Compound	Symmetry	Case	Theory	Remark	Result
MgZn3Se4	P-43m	-	GGA-PBE	-	hole mass (harmonic mean over directions) 0.284 m_e; shear modulus (Hill average) 22.81 GPa; Young's modulus (Hill average) 59.85 GPa; highest zone-centre vibration of the computed cell 286.3 cm⁻¹; energy of mixing from ZnSe and MgSe in the F-43m structure 10.15 meV/atom; Poisson's ratio (Hill average) 0.312
NbO$_{10}$Sb$_{2}$V	Pm, no. 6	-	SCAN	doubtful	hole mass (harmonic mean over directions) 8.001 m_e
MgO$_{4}$Sn$_{3}$	I4mm, no. 107	sheet, layer number N = 1	PBE+D3(BJ)	-	hole mass (harmonic mean over directions) 3.055 m_e
AlCdInO$_{4}$	Imma, no. 74	-	r2SCAN meta-GGA	doubtful	hole mass (harmonic mean over directions) 1.438 m_e
Bi$_{2}$GeTe$_{4}$	R3m, no. 160	-	rSCAN	-	hole mass (harmonic mean over directions) 0.387 m_e
Br$_{3}$Cl$_{3}$CsPtRb	R3m, no. 160	-	GGA-PBE	doubtful	hole mass (harmonic mean over directions) 1.710 m_e
Al$_{2}$GaO$_{6}$Sc	R3, no. 146	-	GGA-PBE	-	hole mass (harmonic mean over directions) 1.686 m_e; energy of mixing from GaAl3O6 and GaSc3O6 in the R3 structure 34.74 meV/atom
orthorhombic zinc chloride	-	-	DFT-LDA	-	hole mass (harmonic mean over directions) 0.979 m_e